Computed values

Calculations on AgAlSe2 (R-3m) with WC (remark: doubtful: it includes the strain energy of another functional's geometry) yield a formation energy of -0.51 eV/atom.
Calculations on Ba2Cu2Mg (P4/mbm) with HSE06 yield a density of electronic states g(E) within roughly 0.4 eV on either side of the Fermi level of 0.598 states/eV per atom.
Calculations on the neutral Si vacancy (site 4 of 5) in ordered Ge1.5Si2.5C3 (Cm) (42-atom cell) with GFN1-xTB (tight binding) yield a density of electronic states g(E) within roughly 0.4 eV on either side of the Fermi level of 0.043 states/eV per atom.
With HSEsol, we obtain for a nanosheet of S4Se2SnW2 (remark: doubtful) an E_vac − E_CBM of 5.10 eV.
With PET-OMat-S (machine-learned potential), we obtain for a Bi2GaZr6(10-10) slab (P-62m) (13.3 Å film) a surface energy γ of 1.18 J/m^2.
With r2SCAN, we obtain for Rb2UO4 (I4/mmm) a computed largest eigenvalue gap in the neighborhood of the Fermi level of 2.154 eV and a computed energy of the lowest unoccupied state relative to the highest occupied state of 2.154 eV.
Calculations on the neutral As vacancy (site 2 of 2) in As2HfMnO8 (I-4m2) (36-atom cell) with PBEsol+DMFT (remark: not the ground state) yield a maximum PM-phase persistent d-shell moment of 4.823 μB and a maximum short-time (τ = 0) d-shell moment of 4.841 μB.
With r2SCAN, we obtain for the (110) surface of Nb5CrMn4 (P4/mmm) (6.4 Å film) a density of electronic states g(E) within roughly 0.2 eV on either side of the Fermi level of 0.697 states/eV per atom, a spin polarization ratio near the Fermi energy of -23.07 % and a max. atomic spin moment m_s of 3.098 μB.
With HSE06, we obtain for As substituting for Bi in FeBi2O6 (P42/mnm) (1 in 8) (remark: doubtful: it includes the strain energy of another functional's geometry) an energy of substitution of -1.10 eV.
Calculations on a Se dopant on a F site (2-fold site) in a sheet of F2OPt (1 in 16) with PBEsol (remark: doubtful) yield an ionization potential of 7.21 eV.
With r2SCAN+rVV10, we obtain for a MgO6Ti3(11-20) slab (R-3) (10.3 Å film) an ionization potential of 4.16 eV.
Calculations on a neutral Ag-on-Pd antisite (site 1 of 4) in ScPd9Ag2 (P4/mmm) (24-atom cell) with HSE06 yield a density of electronic states g(E) within roughly 0.4 eV on either side of the Fermi level of 0.525 states/eV per atom.